Computed values

* CaNi$_{2}$O$_{4}$ (I4$_{1}$/a, No. 88): DFT (PBEsol) volume 10.6 Å³/atom
* RbAgO (I4/mmm, No. 139), -1% biaxial strain in the (001) plane: DFT (PBEsol) energy relative to the unstrained cell 1.092 meV/atom, mean in-plane stress, positive in tension -0.676 GPa
* Lu$_{2}$YSc$_{3}$O$_{9}$ (P3m1, No. 156), +3% biaxial strain in the (0001) plane: r2SCAN meta-GGA hole mass (harmonic mean over directions) 1.040 m_e, mean in-plane stress, positive in tension 8.229 GPa
* HfSnS$_{4}$ (P$\bar{3}$m1, No. 164), +1.6% uniaxial strain along [11-20]: optB88-vdW hole mass (harmonic mean over directions) 0.890 m_e
* La3AgAu2O6 (C2/m): DFT (PBEsol) volume 18.9 Å³/atom
* Ta$_{4}$CN$_{3}$ (Pm$\bar{3}$m, No. 221): DFT (PBEsol) bulk modulus 356 GPa
* Cu$_{2}$InAlO$_{4}$ (C2/m, No. 12), +1% uniaxial strain along [100]: DFT (PBEsol) energy relative to the unstrained cell 1.001 meV/atom
* BaCa$_{3}$O$_{4}$ (C2/m, No. 12), -2.25% biaxial strain in the (010) plane, other dimensions held: PET-OMat-S (machine-learned potential) energy relative to the unstrained cell 10.59 meV/atom, mean in-plane stress, positive in tension -5.005 GPa